First-principles data

| Formula | Symmetry | System | Method | Remark | Result |
|---|---|---|---|---|---|
| the reaction Ta((CH3)3CN)(N(CH3)2)2(NH2)* → Ta((CH3)3CN)(HN(CH3)2)(N(CH3)2)(NH)* on N-terminated ε-TaN(10-11) | - | - | rev-vdW-DF2 | this method missed its lab check; the barrier may be far too high, as the path may not begin at the reactant's lowest pose | transition-state energy relative to the adsorbed reactant 1.25 eV |
| a-SiO2 with 4.1 surface OH sites per nm² | - | etch step (*O)2SiF2 + H(g) → (*O)SiHF2 + *O• (H• breaking the Si-O back bond, from the Si side; once the site has reacted with 1 HF), reactant geometry around one Si of the site: r(Si-F) = 1.57, 1.58 Å, r(Si-O) = 1.60, 1.61 Å, the 1.61 Å bond dissociates, in-plane cell area 1.45 nm² | HSE06-D3(BJ)//r2SCAN+rVV10 | its electronic state is in doubt; one patch of a glass that a learned potential made; one site of one small amorphous model; other bonds change too; the surface is metastable, as it has a lower form | calculated electronic gap of the thin slab model with surface-bound products, counting surface states 2.73 eV |
| wurtzite GaN | - | substitutional calcium impurity at the gallium site, charge +1, spin 1, about Cs symmetry, nucleus: Ga with 4 N at 1.92 to 1.96 Å, 1.96 Å from the atom with the most spin, mean of 4 alike | PBEsol on HSE06 geometries | - | ⁶⁹Ga quadrupole coupling constant 13.0 MHz; net unpaired spin inside the atomic Voronoi polyhedron -0.001 electrons |
| (2×1) Si0.5Ge0.5(100) with one hydrogen atom chemisorbed on each atom of the surface dimers | - | etch step (*Si)Ge(OH)3 + H2O(g) → *SiH + Ge(OH)4(g) (H2O breaking the last Ge-Si back bond; once the site has reacted with 2 H2O), Ge site, reactant r(Ge-O) = 1.78, 1.79, 1.80 Å and r(Ge-Si) = 2.39 Å, rupture of the 2.39 Å bond, A_cell = 1.22 nm² | HSE06-D3(BJ)//r2SCAN+rVV10 with a CCSD(T) cluster correction | r2SCAN+rVV10 missed its lab check on barriers; a lower path may exist; may include the relief of strain in an etched pit; one random arrangement of the alloy | activation energy of the reverse reaction starting from the adsorbed products 2.29 eV |
| Ti2Ni-type Mg2Pd | - | structure optimized with r2SCAN | PBEsol + Boltzmann transport with a constant mean free path | not checked against measurements | relative resistivity change in a transverse magnetic field (orbital effect, averaged over three axes, B times mean free path of 100 T nm) 13 %; relative resistivity change in a transverse magnetic field (orbital effect, averaged over three axes, B times mean free path of 1000 T nm) 200 %; longitudinal orbital magnetoresistance Δρ/ρ at Bℓ = 100 T nm, averaged over three axes 6.5 %; longitudinal orbital magnetoresistance Δρ/ρ at Bℓ = 1000 T nm, averaged over three axes 57 % |
| cubic nickel silicide Ni3Si | Pm-3m | substitutional cadmium impurity at the silicon site | PBEsol on r2SCAN geometries | not checked against measurements | Cd impurity formation energy, referenced to bulk Cd and bulk Si 2.94 eV |
| amorphous In-Zn mixed oxide with a molar In-to-Zn ratio of 2:1 | - | In atom (bonded to 5 O at 2.09 to 2.25 Å), pristine, quenched model 6 | LAK on r2SCAN geometries | such values missed their lab check, which had only other elements; a learned potential made the glass | ¹¹⁵In C_Q -218 MHz |
| alpha-Al2O3 | R-3c | substitutional rhodium impurity at the aluminum site, charge -3, spin 1/2, about C1 symmetry, nucleus: Al with 6 O at 1.77 to 2.04 Å, 3.02 Å from the atom with the most spin | hybrid DFT (HSE06) | this charge is never the stable one; the isotropic part lacks core polarization | isotropic ²⁷Al HFCC 6.27 MHz; ²⁷Al anisotropic hyperfine constant b (A∥ = a + 2b) 0.80 MHz |
| rutile SnO2 | P42/mnm | Ru on Sn's site, charge +1, spin 3/2, about D2h symmetry, nucleus: O with 3 Sn at 2.06 to 2.07 Å, 4.25 Å from the atom with the most spin, mean of 8 alike | DD-PBE0 on HSE06 geometries | - | isotropic ¹⁷O hyperfine constant A_iso -0.35 MHz; A_dip(¹⁷O) (A∥ = A_iso + 2A_dip) -0.29 MHz; quadrupolar coupling constant χ of oxygen-17 6.65 MHz; net unpaired spin inside the atomic Voronoi polyhedron 0.003 electrons |
| interstitial Sn in a-SiCN:H with 21 at.% H | - | charge: 0, configurational average over supercells | DD-PBE0 on r2SCAN geometries | not checked against measurements; the glass is a bond-switching model; the guest binds to a flaw of the glass in some cells; a lower path may be missing; the glass settles at the lowest site, which raises the barrier | energy barrier to migrate 10 Å from the most stable site 3.38 eV |
| NH2- and NH-covered beta-phase Si3N4(0001) (6.0 and 6.0 per nm², respectively) | - | C atom (in a molecule with no bond to the surface; bonded to 3 H and Hf) of intact adsorbed Hf(MeCp)2Me(OMe), adsorbed at an areal density of 0.67/nm² | HSE06 ΔSCF on r2SCAN+rVV10 geometries | its lab check passed, but had no case like this | C 1s binding energy (referenced to the vacuum level of the adsorbate-free surface, calibrated to one measured line) 287.29 eV |
| amorphous InGaZnO4 surface model (OH coverage = 6.9 nm⁻²) | - | band of the Hf-O stretch of O bonded to Hf and two Zn (mixed with the symmetric Zn-O stretch of O bonded to Hf and two Zn; one mode per cell) at the reacting site before the step O-HfCl3* + H2O → O-HfCl2(OH)* + HCl (earlier: HfCl4 binds at O-H and loses Cl as HCl), in-plane cell area of 1.2 nm² | rev-vdW-DF2 | not checked against measurements; one small patch, and a learned potential made the glass; other bonds also changed, which the equation doesn't show | IR intensity per cell with the field normal to the surface 78 km/mol |
| beta-Ga2O3 | C2/m | substitutional carbon impurity at the oxygen site complexed with an oxygen vacancy, O sites: CN = 3 to Ga, d_avg = 1.91 Å, and CN = 4 to Ga, d_avg = 2.01 Å, M = 1 μB (q = +1), 0 μB (q = 0), metastable at q = 0 | HISS | one charge is never the lowest (negative U); this method missed its lab check | trap level Et − Ev (0/+) 4.68 eV; trap depth Ec − Et (0/+) 0.72 eV |
| O vacancy near the a-Al2O3/monolayer-WSe2 interface | - | distance from interface 1 into the amorphous Al2O3: 1.7 Å | TASK | one site in one model; a metastable level in HSE06; the same calculation in HSE06 missed its lab check | trap energy above the valence band of 1L WSe2, +1/0 transition 0.39 eV |
| the reaction SiI2N(C(CH3)(NCH3))(CH3)* → SiIN(C(CH3)(NCH3))(CH3)* + I* on Ni/Si-terminated NiSi(010) (axes b < a < c) | - | - | rev-vdW-DF2 | - | Si-I bond length in the transition state (breaking bond) 3.35 Å; ν_imag of the transition state (magnitude, slab frozen) 4 1/cm; net Bader charge of the adsorbate at the transition state -1.52 e; ΔZPE‡ (forward) -0.01 eV |
| reaction Zr(MeCp)* + H* → Zr* + MeCpH* on Si-terminated ZrSi2(021) (axes c < a < b) | - | MeCpH: 1-methylcyclopentadiene | RPBE//rev-vdW-DF2 | the path's real top is probably higher; only an estimate, as no saddle converged | E_act vs. separately adsorbed reactants 2.50 eV |
| orthorhombic nickel silicide Ni2Si | Pnma | randomly distributed Si vacancies, defects on 12.0 out of 100 sites in the crystal or 36% of silicon positions, ferromagnetic start, no atomic motion, orientational average, majority and minority spins conducting in parallel | PBEsol + Kubo-Greenwood | spin mixing could raise it; the lattice partly rebuilt itself on relaxing; not fully relaxed | residual (zero-temperature) resistivity 103 μΩ-cm; ρ_res/c (c = defect concentration) 8.6 μΩ cm per % of sites |
| CH3CH(CH3)OH* → CH3CH(CH3)O* + H* on EtCp-precovered Mo(110) (2.3 EtCp/nm²) | - | in-plane cell area 1.75 nm² | rev-vdW-DF2 | this method missed its lab check on clean surfaces' barriers | transition-state energy relative to the adsorbed reactant 0.27 eV |
| cubic Ge | Fd-3m | In_Ge at the 30° Shockley partial, Burgers vector 1/6⟨112⟩, line along ⟨110⟩, glide plane (111), core structure: glide set, with its core atoms paired along the line, one defect per 16.1 Å of line | DFT (r2SCAN) | - | nearest-neighbour distance of In in the bulk, charge state -1 2.56 Å; Löwdin partial charge of In in the bulk for the -1 charge state 0.05 e |
| NH2NH coadsorbed with acac on Rh(211) (acac preadsorbed at 1.7 nm⁻²) | - | 1.78 nm² cell, acac: acetylacetonate | RPBE//rev-vdW-DF2 | the same calculation in rev-vdW-DF2 missed its lab check on clean surfaces; the clean surface was searched harder than the layer; the clean surface's cell may differ in width | adsorption energy penalty vs. the clean surface (positive = weaker binding) 0.27 eV |
| tetragonal titanium oxide TiO2 | I4_1/amd | anatase, tension in the [110] direction, remaining stresses allowed to relax | DFT (r2SCAN) | past the first instability in r2SCAN | transverse strain perpendicular to the loading direction and to [001] at 37.5% tensile strain -8.2 %; transverse strain perpendicular to the loading direction and to [001] at 40% tensile strain -8.1 %; transverse strain perpendicular to the loading direction and to [001] at 42.5% tensile strain -8.0 %; transverse strain perpendicular to the loading direction and to [001] at 45% tensile strain -7.9 %; transverse strain perpendicular to the loading direction and to [001] at 47.5% tensile strain -7.6 %; transverse strain perpendicular to the loading direction and to [001] at 50% tensile strain -7.4 % |
| Ta2N | P-31m | Y migration by the vacancy mechanism, on Ta's site, paired with a vacancy of Ta, rich limits set by the pure elements or spontaneous vacancies, ignoring other compounds | RPBE on r2SCAN geometries | the same calculation in r2SCAN missed its lab check; diffusion in real samples may be far faster | diffusion activation energy at the equilibrium vacancy concentration under Ta-rich conditions 5.64 eV; diffusion activation energy at the equilibrium vacancy concentration under N-rich conditions 4.47 eV |
| bixbyite O3Sc2 | - | substitutional magnesium impurity at the scandium site complexed with a substitutional nitrogen impurity at the oxygen site, most stable geometry for each charge state | hybrid DFT (HSE06) | not checked against measurements | trap level Et − Ev (2+/3+) 1.24 eV; pressure coefficient of the (+3/+2) transition level relative to the valence band maximum -17 meV/GPa; pressure coefficient of EC − ε(+3/+2) 25 meV/GPa |
| cubic zinc sulfide ZnS | F-43m | Mg substituting for Zn at the S core of a 30° Shockley partial, Burgers vector 1/6⟨112⟩, line along ⟨110⟩, glide plane (111), core structure: glide set, unreconstructed, one defect per 15.2 Å of line | DFT (r2SCAN) | this method missed its lab check in Si | binding energy to the dislocation in charge state 0 (positive = attractive) 0.19 eV |
| 2H-AlN | - | substitutional gallium impurity at the aluminum site complexed with an aluminum vacancy, charge -2, spin 1/2, about Cs symmetry, nucleus: Ga with 4 N at 1.91 to 1.95 Å, part of the defect, 1.92 Å from the atom with the most spin | PBEsol on HSE06 geometries | the isotropic part lacks core polarization | isotropic hyperfine parameter a(⁶⁹Ga) -72.2 MHz; ⁶⁹Ga anisotropic hyperfine parameter b (A∥ = a + 2b) 3.17 MHz |
| tetragonal tantalum nitride Ta4N3 | I4/mmm | substitutional sodium impurity at the tantalum site, defect rock-salt structure with ordered vacancies, lowest of the crystallographically distinct sites | DFT (r2SCAN) | not checked against measurements; the ideal crystal is unstable in this method | Na impurity formation energy, referenced to bulk Na and bulk Ta 0.52 eV |
| amorphous Ga-Zn mixed oxide with a molar Ga-to-Zn ratio of 1:2 | - | O atom (bonded to 1 Ga and 2 Zn; 2.95 Å from the defect) at an O vacancy (charge +2; the missing O was bonded to 1 Ga and 3 Zn; nearest metals Ga at 1.8 Å, Zn at 2.2 Å, Zn at 2.3 Å, Zn at 2.3 Å and Zn at 3.1 Å) | LAK on r2SCAN geometries | such values missed their lab check; a learned potential made the glass | ¹⁷O QCC (C_Q) 5.54 MHz |
| vapor-phase ligand metathesis of Ti(CH3)I3 with Al(CH3)3 giving Ti(CH3)2I2 and Al(CH3)2I | - | - | ωB97M-V//ωB97X-D3(BJ) | not checked against measurements | 298 K reaction enthalpy -2.4 kJ/mol; reaction Gibbs energy ΔrG at 100 °C and 1 bar -10.5 kJ/mol; reaction Gibbs energy ΔrG at 200 °C and 1 bar -13.3 kJ/mol; reaction Gibbs energy ΔrG at 300 °C and 1 bar -16.3 kJ/mol; reaction Gibbs energy ΔrG at 400 °C and 1 bar -19.4 kJ/mol |
| diamond (C) | - | silver interstitial | DFT (r2SCAN) | - | Bader charge on Ag for defect charge state q = -1 0.76 e |
| tetragonal titanium aluminum nitride TiAlN2 | I4_1/amd | argon trapped by the aluminum vacancy, Ar next to 6 N and 3 Ti and 5 Al, one Ti atom moved from its own site to a site of Al, including the vacancy's formation, Ar taken from Ar gas, removed Al referred to the pure element | r2SCAN+rVV10 on rescaled r2SCAN geometries | not checked against measurements | energy of solution ΔE_sol (ZPE not included) 9.72 eV; zero-point-corrected dissolution energy (zero-point term from r²SCAN) 9.78 eV |
| Sb diffusion along the Σ11 (113)[1-10] symmetric tilt grain boundary in fcc Ir | - | - | DFT (PBEsol) | the same calculation in r2SCAN missed its lab check | segregation energy from the Ir lattice interior, most stable bulk site as reference (negative = stable segregation) -0.65 eV |
| baddeleyite-type HfO2 | - | substitutional sulfur impurity at the oxygen site complexed with a substitutional silicon impurity at the hafnium site, charge -1, spin 1/2, on the O site with 4 Hf at a mean 2.20 Å, about C1 symmetry, nucleus: S with 1 Si at 2.26 Å and 3 Hf at 2.46 to 2.50 Å, part of the defect, 2.26 Å from the atom with the most spin | PBEsol on HSE06 geometries | this charge is never the stable one; the isotropic part lacks core polarization | isotropic component of the sulfur-33 hyperfine interaction 101 MHz; ³³S axial hyperfine coupling constant b (where A∥ = a + 2b) 4.79 MHz |